Calculated properties

| crystal | space group | functional | remark | result |
|---|---|---|---|---|
| monoclinic Be₂SeTe₃Zn₂ | Cm | r2SCAN | without LO-TO splitting | highest Γ-point phonon frequency 486 cm⁻¹ |
| hexagonal InSnTi₆ | P6̄m2 | r2SCAN | - | ρ_ph(300 K) in the ab plane 134.0 micro-ohm cm; c-axis electron-phonon resistivity at 300 K 58.54 micro-ohm cm; electron-phonon mass enhancement parameter λ 0.413; electron mean free path (EMFP) at 300 K 2.721 nm |